* UGdN2 (space group R-3m, rhombohedral): r²SCAN (remark: the magnetic order is undecided) net moment 0.00 μB/atom
* NbSc2LaBa2O9 (space group P-3m1, trigonal): r²SCAN net moment 0.00 μB/atom
* TiK3S4 (space group C2/m, monoclinic): r²SCAN+rVV10 density 2.06 g/cm³, energy above competing phases 152 meV/atom, cohesive energy 3.84 eV/atom
* PtZrH (space group Cmcm, orthorhombic): r²SCAN net moment 0.00 μB/atom
* CaKP (space group P-6m2, hexagonal): HSEsol computed band gap 0.81 eV
* PdRhNiMn5 (space group Immm, orthorhombic): r²SCAN shear modulus 38 GPa, Young's modulus 105 GPa
* Ag3O4 (space group Fm-3m, cubic): PBE shear modulus 18 GPa, Young's modulus 50 GPa
* K3CrBr5F (space group Pm): r²SCAN+U computed band gap 2.05 eV
* Ba4RbSb3O (space group I4/mcm, tetragonal): r²SCAN+rVV10 shear modulus 18 GPa, Young's modulus 45 GPa
* ThOTe (space group P4/nmm): r²SCAN+rVV10 energy of formation -2.93 eV/atom
* NaMg2OsH5 (space group Cmc21): r²SCAN energy of formation -0.27 eV/atom
* RbAuBr3 (space group C2/m): r²SCAN shear modulus 5 GPa, Young's modulus 14 GPa